junction between Zn₀.₆₂₅Mg₀.₃₇₅S₀.₅₆₂₅Se₀.₄₃₇₅ and GaAs on GaAs(110) | HSE06+SOC | valence band offset (Zn₀.₆₂₅Mg₀.₃₇₅S₀.₅₆₂₅Se₀.₄₃₇₅ relative to GaAs) -1.612 eV | theoretical energy gap of Zn₀.₆₂₅Mg₀.₃₇₅S₀.₅₆₂₅Se₀.₄₃₇₅ 3.044 eV | theoretical energy gap of GaAs 1.304 eV
Ca₂Si(001) [Pnma] on top of La₂SiO₅(101̄) [P2₁/c] | r2SCAN+rVV10 with HSE06 band edges | valence band offset (Ca₂Si relative to La₂SiO₅) 4.31 eV | conduction band offset (Ca₂Si relative to La₂SiO₅) -1.25 eV
AlN(0001̄) contacted by Zr₂Si | r2SCAN meta-GGA | interfacial energy 1.90 J/m^2
Ca(OH)₂(0001) [P3̄m1] on a Ta(110) [Im3̄m] substrate | r2SCAN+rVV10 (remark: this method missed its lab check) | out-of-plane high-frequency dielectric constant of the film 2.49